Calculated properties

tetragonal ZnCdTe2 (I-42d)
functional: DD-r2SCANH with spin-orbit coupling
theoretical bandgap energy: 1.87 eV

InSiO3 (P-31m), (10-11) surface
functional: DFT (r2SCAN)
surface energy σ: 1.07 J m⁻²

SiNCl (Pca21)
functional: r2SCAN with spin-orbit coupling
valence-band-edge spin splitting calculated with r²SCAN: 7 meV
r2SCAN k-linear spin-splitting coefficient at the VBM: 0.08 eV Å
proportion of Rashba-type spin texture at the VB edge calculated with r²SCAN: 50 %
fraction of the valence-band-edge spin texture along a single axis (r2SCAN): 100 %
overall single-axis fraction of the VBM spin texture (r2SCAN): 100 %

cubic Sn4Cu3CaO12 (Im-3), temperature: 300, mass of: Ca, mass: 10.0
functional: Boltzmann equation in the hybrid HSE06, with Ca's mass set to 10
mean relative phonon linewidth at 300 K (BTE, HSE06, one element's mass changed): 2.41 %
wave-like tunneling fraction of κ_L at 300 K from the HSE06 Boltzmann transport equation with one element's atomic mass altered: 11.16 %
HSE06-BTE ratio of four-phonon to total scattering for heat-conducting modes at T = 300 K, with the mass of one atomic species altered: 12.1 %
phonon mean free path at 50% cumulative lattice thermal conductivity at 300 K (BTE, HSE06, one element's mass changed): 29.4 nm